PBEsol run on Ca3Mg2Al (P4/mmm), (110) surface, 8.1 Å film finished: density of states within about 0.2 eV of the Fermi level = 0.905 states/eV per atom
r2SCAN+SOC run on barium palladium germanide (BaPdGe2) (R-3m), (11-20) face, 6.4 Å slab (remark: doubtful) finished: density of states within about 0.2 eV of the Fermi level = 0.502 states/eV per atom
HSE06 run on ordered MgIn0.8Al0.2 (P4/mmm), (110) face, 6.8 Å slab finished: density of states within about 0.2 eV of the Fermi level = 0.402 states/eV per atom
PBEsol run on intermetallic Pt4Cu5Al (P-1), (001) face, 11.5 Å slab finished: density of states within about 0.2 eV of the Fermi level = 0.412 states/eV per atom
r2SCAN+SOC run on LaIr (P63/mmc), (10-10) surface, 7.7 Å film finished: density of states within about 0.2 eV of the Fermi level = 0.578 states/eV per atom
PBEsol run on VOF (P41212), (001) face, 12.1 Å slab finished: density of states within about 0.2 eV of the Fermi level = 0.534 states/eV per atom, spin polarisation near the Fermi level = 100 %, largest spin moment on one atom = 1.589 μB
r2SCAN+D3(BJ) run on intermetallic Ir4CuAl5 (P4/mmm) finished: density of states within about 0.2 eV of the Fermi level = 0.180 states/eV per atom
LDA run on intermetallic Zr2Ni4ZnAl (P-3m1), (11-20) face, 10.1 Å slab finished: density of states within about 0.2 eV of the Fermi level = 0.718 states/eV per atom